crystal	symmetry	case	theory	remark	result
ZrAgCd$_2$	P4/mmm	-	LAK	-	computed band gap 0.00 eV
Zn2SeTe	R3m	-	PBEsol+D3	-	formation energy -0.48 eV per atom
CaCo$_2$Si$_2$	I4/mmm	+3% uniaxial strain along [110]	MACE-MPA-0 (machine-learned potential)	-	energy relative to the unstrained cell 6.377 meV/atom; uniaxial stress, positive in tension 4.326 GPa
AgCuIn$_2$Se$_2$S$_2$	P1	-	r²SCAN	-	computed band gap 0.31 eV
In$_2$Te$_2$BrI	Cm	-	r2SCAN+D3(BJ)	-	lowest optical phonon at the zone centre (negative if imaginary) 21.14 cm⁻¹
Mg$_3$Zn$_3$HfO$_8$	C2/m	-	DD-RSH-CAM	-	computed band gap 5.55 eV
Cd$_3$Al$_3$Sb$_3$SO$_2$	Cm	-	r²SCAN	-	lowest optical phonon at the zone centre (negative if imaginary) 49.00 cm⁻¹
YLiSe2	P-3m1	-	r²SCAN	-	hole mass (harmonic mean over directions) 0.456 m_e
CaAl3Ge	Cm	-	GGA-PBEsol	-	lowest optical phonon at the zone centre (negative if imaginary) 75.99 cm⁻¹
Hf$_2$ZrGa$_3$Al$_6$	Fmmm	-	GGA-PBEsol	without LO-TO splitting	highest zone-center phonon frequency 339 cm⁻¹
HfV$_3$Ga$_2$C$_2$	P3m1	-	mBEEF	-	density of states within about 0.2 eV of the Fermi level 0.521 states/eV per atom
Ba$_2$MgSeO$_6$	Fm-3m	-	GGA-PBEsol	-	longitudinal speed of sound in a polycrystal 6.135 km/s; transverse speed of sound in a polycrystal 3.580 km/s; elastic Debye temperature 509.8 K
CsSrH$_2$F	P4/mmm	at 1.5 GPa	HSE06	-	lowest optical phonon at the zone centre (negative if imaginary) 51.19 cm⁻¹
Ca2Co2BSi	C2/m	-	GGA-PBEsol	-	density of states within about 0.4 eV of the Fermi level 0.561 states/eV per atom; highest zone-centre vibration of the computed cell 836.9 cm⁻¹
NaAgYInI$_6$	R3	-	r²SCAN	-	lowest optical phonon at the zone centre (negative if imaginary) 30.11 cm⁻¹
BeMg2CdTe4	Cm	-	GGA-PBEsol	-	volume 30.4 Å³ per atom